First-principles data

Task: estimate the TASK on r2SCAN geometries result for F-43m SiGe containing 7.3×10²⁰ cm⁻³ of Sb_Si defects (3.12% of Si sites) (neutral dopants arranged periodically in an ordered alloy, fixed undoped r2SCAN cell, without spin-orbit interaction) (remark: the same calculation in HSE06 missed its lab check).
Answer: electron optical mass (pristine host, rigid-band model, same carrier concentration) 0.353 m_e and bare plasma frequency ωp of the pristine host under rigid-band n-type doping to the same carrier density 1.69 eV

Q: What does LAK on r2SCAN geometries give for F-43m SiGe containing 8.7×10²⁰ cm⁻³ of Bi_Ge defects (3.7% of Ge sites) (neutral dopants arranged periodically in an ordered alloy, fixed undoped r2SCAN cell, without spin-orbit interaction) (remark: the same calculation in HSE06 missed its lab check)?
A: The electron optical mass (pristine host, rigid-band model, same carrier concentration) is 0.385 m_e and the bare plasma frequency ωp of the pristine host under rigid-band n-type doping to the same carrier density is 1.76 eV.

Task: estimate the TASK on r2SCAN geometries result for 3C-SiC (F-43m) with As on 3.12% of the Si sites (1.5×10²¹ cm⁻³) (periodic array of neutral dopants, at the undoped r2SCAN lattice, no spin-orbit coupling) (remark: the same calculation in HSE06 missed its lab check).
Answer: electron optical mass (pristine host, rigid-band model, same carrier concentration) 0.348 m_e and bare plasma frequency ωp of the pristine host under rigid-band n-type doping to the same carrier density 2.45 eV

Task: estimate the TASK on r2SCAN+rVV10 geometries result for Nb-substituted 2H-WS₂ (P63/mmc, 12.5% of the W sublattice, 2.3×10²¹ dopants/cm³) (layered bulk, neutral dopants in a periodic supercell, undoped r2SCAN+rVV10 lattice parameters, without SOC) (remark: the same calculation in HSE06 missed its lab check).
Answer: optical hole mass with EF shifted rigidly in the undoped host bands to give the same hole count 0.829 m_e and unscreened free-carrier plasma energy from rigid emptying of the undoped host's valence bands to the same hole concentration 1.96 eV

Task: estimate the TASK on r2SCAN geometries result for 4H-SiC (P63mc) with As on 2.78% of the C sites (1.3×10²¹ cm⁻³) (periodic array of neutral dopants, site beside 4 Si (hexagonal), at the undoped r2SCAN lattice, site symmetry 3m, no spin-orbit coupling) (remark: the same calculation in HSE06 missed its lab check; another form is close in energy, and other methods may prefer it).
Answer: electron optical mass (pristine host, rigid-band model, same carrier concentration) 0.428 m_e and bare plasma frequency ωp of the pristine host under rigid-band n-type doping to the same carrier density 2.08 eV

Task: estimate the HSE06 on r2SCAN geometries result for tellurium-doped Si₃Ge (P-4m2) containing 7.5×10²⁰ cm⁻³ of substitutional Te_Si (2.08% of that sublattice) (ordered alloy, periodic array of neutral dopants, site beside 2 Si and 2 Ge, at the undoped r2SCAN lattice, site symmetry mm2, no spin-orbit coupling) (remark: this method missed its lab check; another form is close in energy, and other methods may prefer it).
Answer: electron optical mass (pristine host, rigid-band model, same carrier concentration) 0.446 m_e and bare plasma frequency ωp of the pristine host under rigid-band n-type doping to the same carrier density 2.16 eV

Q: What does LAK on r2SCAN geometries give for silicon (space group Fd-3m) with a substitutional boron concentration of 1.5×10²¹ atoms/cm³ (3.12 at.%) (without spin-orbit coupling, periodic arrangement of neutral dopant atoms, undoped bulk r2SCAN cell dimensions) (remark: the same calculation in HSE06 missed its lab check)?
A: The optical hole mass with EF shifted rigidly in the undoped host bands to give the same hole count is 0.409 m_e and the unscreened free-carrier plasma energy from rigid emptying of the undoped host's valence bands to the same hole concentration is 2.29 eV.

Q: What does r²SCAN give for antimony-doped Si₃Ge (P-4m2) containing 2.5×10²⁰ cm⁻³ of substitutional Sb_Si (0.694% of that sublattice) (ordered alloy, periodic array of neutral dopants, site beside 2 Si and 2 Ge, at the undoped r2SCAN lattice, site symmetry mm2, no spin-orbit coupling) (remark: the same calculation in HSE06 missed its lab check; another form is close in energy, and other methods may prefer it; the sampled k-points may miss some valleys)?
A: The m*e,opt of the undoped host at matched carrier density with jellium compensation is 0.436 m_e and the unscreened plasma energy Ep of the undoped host with an equal conduction-electron density on a uniform positive background is 0.892 eV.

Q: What does LAK on r2SCAN geometries give for SiGe (F-43m) with Bi on 6.25% of the Si sites (1.5×10²¹ cm⁻³) (ordered alloy, periodic array of neutral dopants, at the undoped r2SCAN lattice, no spin-orbit coupling) (remark: the same calculation in HSE06 missed its lab check; the sampled k-points may miss some valleys)?
A: The m*e,opt of the undoped host at matched carrier density with jellium compensation is 0.406 m_e and the unscreened plasma energy Ep of the undoped host with an equal conduction-electron density on a uniform positive background is 2.23 eV.

Task: estimate the LAK on r2SCAN geometries result for a 3C-SiC crystal (F-43m) with 1.5×10²¹ gallium atoms per cubic centimeter incorporated on 3.12% of its silicon sites (without spin-orbit coupling, periodic arrangement of neutral dopant atoms, undoped bulk r2SCAN cell dimensions) (remark: the same calculation in HSE06 missed its lab check).
Answer: optical hole mass with EF shifted rigidly in the undoped host bands to give the same hole count 0.710 m_e and unscreened free-carrier plasma energy from rigid emptying of the undoped host's valence bands to the same hole concentration 1.71 eV

Task: estimate the TASK on r2SCAN geometries result for 3C-SiC:P (F-43m, 0.926% of C sites, [P] = 4.5×10²⁰ cm⁻³) (without spin-orbit coupling, periodic arrangement of neutral dopant atoms, undoped bulk r2SCAN cell dimensions) (remark: the same calculation in HSE06 missed its lab check).
Answer: electron optical mass (pristine host, rigid-band model, same carrier concentration) 0.308 m_e and bare plasma frequency ωp of the pristine host under rigid-band n-type doping to the same carrier density 1.42 eV

Q: What does LAK on r2SCAN geometries give for a 3C-SiC crystal (F-43m) with 1.8×10²¹ aluminum atoms per cubic centimeter incorporated on 3.7% of its silicon sites (without spin-orbit coupling, periodic arrangement of neutral dopant atoms, undoped bulk r2SCAN cell dimensions) (remark: the same calculation in HSE06 missed its lab check)?
A: The optical hole mass with EF shifted rigidly in the undoped host bands to give the same hole count is 0.715 m_e and the unscreened free-carrier plasma energy from rigid emptying of the undoped host's valence bands to the same hole concentration is 1.86 eV.